First-principles data

| crystal | space group | expt. | method | remark | E<sub>form</sub> [eV atom⁻¹] |
|---|---|---|---|---|---|
| Ir3Si | I4/mcm | formation enthalpy = -36.7 kcal/mol (298 K) | HSE06 hybrid DFT | doubtful: it includes the strain energy of another functional's geometry | -0.5 |
| hexagonal InGaO<sub>3</sub> | P6<sub>3</sub>/mmc | - | DFT-LDA | - | -2.0 |
| MgO2 | Pa-3 | formation enthalpy = -148.9 kcal/mol, or -2.152 eV/atom (298 K) | rMS-RPBEl | - | -1.6 |
| ordered W<sub>0.5</sub>Mo<sub>0.5</sub>Pt | Pmmm | - | vdW-DF2 | - | -0.2 |
| Ga2Mn2Y | I4/mmm | - | PET-OMat-S (machine-learned potential) | not the ground state | -0.3 |
| Cu2HgSiSSe3 | Cm | - | PET-OMAD-S (machine-learned potential) | - | -0.3 |
| CaAlBiO (calcium aluminum bismuth oxide) | P6<sub>3</sub>mc | - | AM05 | doubtful: it includes the strain energy of another functional's geometry | -1.4 |
| Mg6TeS5 | Cm | - | PET-OMat-S+D3(BJ) (machine-learned potential) | - | -1.3 |
| Nb<sub>2</sub>Cr intermetallic | I4/mcm | - | MACE-MPA-0 (machine-learned potential) | - | 0.2 |
| Hf<sub>3</sub>Zn<sub>2</sub>Sn intermetallic | P4/mmm | - | r2SCAN-L | - | -0.1 |
| MgNbZn2 | Fm-3m | - | GGA-PBEsol | - | 0.1 |
| Ta<sub>3</sub>SnPb<sub>2</sub>Se<sub>6</sub> (tantalum tin lead selenide) | P-62m | - | PET-MAD-S 1.6 (machine-learned potential) | - | -0.7 |
| Zr<sub>3</sub>Pd<sub>4</sub>P<sub>4</sub> (zirconium palladium phosphide) | I-42m | - | HSE06 hybrid DFT | - | -1.0 |
| SnGe4SSe4 | R3m | - | GGA-PBEsol | - | -0.3 |
| IrNiCuAl<sub>3</sub> intermetallic | P4mm | - | GGA-PBEsol | - | -0.6 |
| Zr<sub>2</sub>MgIn intermetallic | I4/mmm | - | GGA-PBEsol | - | -0.2 |
| Pd<sub>7</sub>In intermetallic | I4/mmm | - | AM05 | - | -0.2 |
| ThOF<sub>2</sub> | Pmmn | ThOF2 (phase not stated): formation enthalpy = -1663.8 kJ/mol (298 K) | SevenNet-0+D3(BJ) (machine-learned potential) | - | -3.9 |
| MgCd<sub>2</sub>S<sub>3</sub> (magnesium cadmium sulfide) | Immm | - | DFT-LDA | doubtful: it includes the strain energy of another functional's geometry | -0.9 |
| Cs<sub>2</sub>SeI<sub>4</sub> | I4/mmm | - | r2SCAN+D4 | - | -1.2 |
| InGa<sub>5</sub>PBi<sub>5</sub> | P3m1 | - | HSE06 hybrid DFT | - | 0.0 |
| ordered InSe<sub>0.5</sub>S<sub>0.5</sub> | Cm | - | r2SCAN+D3(BJ) | - | -0.7 |
| RbNaZnO<sub>2</sub> (rubidium sodium zinc oxide) | I4mm | - | r2SCAN meta-GGA | - | -1.3 |
| Pb2CdSn3S6 | C2/m | - | vdW-DF3-opt2 | doubtful: it includes the strain energy of another functional's geometry | -0.6 |
| PbCdSn<sub>2</sub>Se<sub>4</sub> (lead cadmium tin selenide) | P2/m | - | DFT-LDA | - | -0.4 |
| ordered NbSe<sub>1.75</sub>S<sub>0.25</sub> | R3m | - | DFT-LDA | doubtful: it includes the strain energy of another functional's geometry | -0.9 |
| Rb<sub>2</sub>BiSbO<sub>4</sub> | C2 | - | GGA-PBEsol | - | -1.5 |
| Sc<sub>3</sub>MnIn<sub>2</sub> intermetallic | P4/mmm | - | r2SCAN meta-GGA | doubtful | -0.4 |
| Ti4MoCo3 | P4/mmm | - | HSE06 hybrid DFT | - | -0.1 |
| ordered Mg<sub>0.5</sub>Hg<sub>0.5</sub>S | P-4m2 | - | GGA-PBEsol | - | -0.8 |
| Ba<sub>3</sub>Y<sub>2</sub>S<sub>6</sub> (barium yttrium sulfide) | I4/mmm | - | vdW-DF2 | - | -2.5 |
| Ba<sub>2</sub>CaAu intermetallic | Amm2 | - | r2SCAN+SOC | - | -0.4 |